[rVV10] KTlI2 in R-3m, Cd substituting for Tl, 1 in 7: net spin magnetisation per cell = 0.997 μB, largest single-site spin moment (m_max) = 0.299 μB
[DFT-PBEsol] magnesium peroxide (MgO2) in Pa-3, Co_Mg center, 1 out of 16 (remark: doubtful: two programs disagree under PBEsol): net spin magnetisation per cell = 3 μB, largest single-site spin moment (m_max) = 2.475 μB
[DFT-PBEsol] ScY2La3O9 in Cm, Zr_Y center (site 2 of 2), 1 out of 4: net spin magnetisation per cell = 1 μB, largest single-site spin moment (m_max) = 0.052 μB
[WC] MgCdZn2Te4 in P3m1, Bi substituting for Te (next to 4 Zn), 1 in 16 (remark: doubtful: the moment doesn't fit the electron count, so bands are partly filled on this k-mesh): net spin magnetisation per cell = 0.528 μB, largest single-site spin moment (m_max) = 0.218 μB